First-principles data

F_i migration in Al3Sc (scandium trialuminide) (Pm-3m, no. 221) was studied in PBEsol on rescaled r2SCAN geometries (remark: not checked against measurements), where its migration barrier for 3D diffusion without ZPE correction equals 0.50 eV and its energy barrier to diffusion in 3D with zero-point vibrational energy from r2SCAN equals 0.50 eV.
Within LAK on r2SCAN geometries, an O atom (neighbours Zn at 1.91 Å (which has 3 O), Zn at 1.93 Å (4 O), Zn at 2.00 Å (4 O), Zn at 2.01 Å (3 O); 3.84 Å from the defect) at an O vacancy holding one H (charge 0; as H on metal; the missing O was bonded to 1 Ga and 3 Zn; nearest metals Zn at 1.8 Å, Ga at 1.9 Å, Zn at 2.2 Å, Zn at 2.7 Å and Zn at 3.5 Å) in a-In–Ga–Zn–O with cation ratio In:Ga:Zn = 1:3:6 (remark: not checked against measurements; a learned potential made the glass; it may ionize in a larger cell; this form is never the stable one in HSE06) is found to have an oxygen-17 isotropic hyperfine coupling (HFC) of -94.0 MHz, a smallest-magnitude principal value of the ¹⁷O hyperfine tensor of -81.0 MHz, an intermediate-magnitude principal component of the oxygen-17 hyperfine interaction of -82.0 MHz and a ¹⁷O hyperfine principal value (largest in magnitude) of -118 MHz.
Within HSE06 + one-dimensional multiphonon theory, Mn on Zn's site in wurtzite ZnO (P63mc) (net spin 3 μB at charge +2 and 4 μB at charge +1) (remark: such values missed their lab check badly, and real capture can be far faster) is found to have a direct non-radiative multiphonon capture cross-section for holes at 300 K, defect initially in charge state +1 of 2e-20 cm², a direct non-radiative multiphonon capture cross-section for holes at 150 K, defect initially in charge state +1 of 1.5e-22 cm², a direct non-radiative multiphonon capture cross-section for holes at 450 K, defect initially in charge state +1 of 2.4e-19 cm², a hole capture coefficient Cp at 300 K by direct multiphonon capture, initial charge state +1 of 1.7e-13 cm³/s and an apparent activation energy Eσ for hole capture at charge +1, from the cross-section near 300 K of 0.18 eV.
Within ωB97M-V//r2SCAN+rVV10, the reaction Ru(dmbd)(CO)3 → Ru(dmbd)(CO)2* + CO (Ru(dmbd)(CO)3 = tricarbonyl(2,3-dimethylbutadiene)ruthenium) at a full inhibitor layer of acetic acid (bound by AcOH + OH* → C2H3O2* + H2O; 0.7 per nm²) on methylated amorphous SiO2 with 2.8 Si-CH3/nm² and 1.4 OH/nm² (model of SiOCH) (1.45 nm² cell) (remark: not checked against measurements; an unconfirmed saddle; one patch of a glass that a learned potential made; the slab may have a lower form) is found to have an ETS − E(separated reactants) of 0.85 eV, an Ea from the adsorbed state of 1.52 eV and an inhibitor-induced shift in transition-state energy (inhibited minus uninhibited surface, each at its best site) of -0.08 eV.
the ZrSi2(021) slab with one Mo atom substituted at the Zr site 4.6 Å below its Si-terminated surface (axes c < a < b) was studied in rev-vdW-DF2, where its height of the molybdenum atom over the uppermost atoms of the pristine surface equals -4.66 angstrom, its Mo offset from the lattice site equals 0.08 angstrom, its nearest Mo–Si separation equals 2.63 angstrom, its AIM atomic charge q_Mo equals 0.32 e and its maximum displacement of the host atoms equals 0.10 angstrom.
A C atom (bonded to 3 H and N; C-N 1.45 Å; one of 2 alike) of intact adsorbed Ta(NMe2)5 on Si-terminated bare CoSi2(111) surface (outermost trilayer Si-Co-Si) (coverage 0.91 per nm²) was studied in r2SCAN ΔSCF on r2SCAN+rVV10 geometries (remark: not checked against measurements; at best metastable, as a reacted form is lower), where its initial-state part of the C 1s shift (relative to C bonded to 3 H and N in gaseous Ta(NMe2)5, after adding the adsorbate-free surface's work function) equals 2.07 eV.
the transition state of the gas-phase protolysis Ir(MeCp)(cod) + CH3OH → Ir(CH3O)(cod) + MeCpH (singlet path; MeCpH: 1-methylcyclopentadiene, cod: 1,5-cyclooctadiene) was studied in ωB97X-D3(BJ), where its H-C distance (forming bond) equals 1.27 angstrom and its Mayer's bond order for the nascent hydrogen-carbon bond equals 0.61.
indium cluster (n = 5) on a bare MgO(100) substrate (unreacted with the surface) was studied in r2SCAN+rVV10 (remark: this method missed its lab check), where its energy of the heaped or upright form less the flat-lying form equals 0.16 eV.
Within r²SCAN, an O atom (bonded to 3 In and 1 Zn at 1.93 to 2.30 Å) in amorphous In-Zn mixed oxide with a molar In-to-Zn ratio of 1:1 (defect-free, quenched sample 1) (remark: such values missed their lab check; a learned potential made the glass) is found to have a ¹⁷O quadrupole coupling constant (C_Q) of -2.39 MHz and a quadrupolar asymmetry parameter ηQ of 0.57.
the aqueous cleavage of the Si-O bond of SiF2-O in the ring SiF2O(SiH2O)2 (a cluster model of strained SiO2) by water (3 further explicit waters, in pure water, associative path) was studied in PBE0-D3(BJ)/SMD//B3LYP-D4 (remark: this method missed its lab check), where its activation free energy at 25 °C (largest rise from the reactants or any earlier minimum) equals 40.0 kJ/mol and its log10 of the reaction rate per bond in 1/s from the Eyring equation for pure water at 25 °C equals 5.8.
MoO2Cl2 adsorbed on a full inhibitor layer of trimethoxy(propyl)silane (bound by Si(nPr)(OMe)3 + H* → SiC5H13O2* + CH4O; 1.8 per nm²) on O-terminated TiN(111) with 1 ML O on the sites of the next N layer and H on 1/3 of the O atoms (1.62 nm² cell) was studied in optB88-vdW//r2SCAN+rVV10 (remark: not checked against measurements; the adsorbed precursor is ionized, so this holds only at about one per cell), where its molecular adsorption energy (negative if bound) equals -0.94 eV.
Within r2SCAN+rVV10, one Al atom on a free-standing graphene membrane with an O-substituted one-ring nanopore (6 C atoms missing, 6 rim atoms replaced by O) (remark: this method missed its lab check) is found to have an Eb at the lowest-energy site, relative to the free atom (positive = bound) of 0.97 eV, a lowest-energy-site energy with respect to bulk aluminum of 2.76 eV and a lowest-energy-site energy with respect to an adatom on the pristine monolayer of 0.10 eV.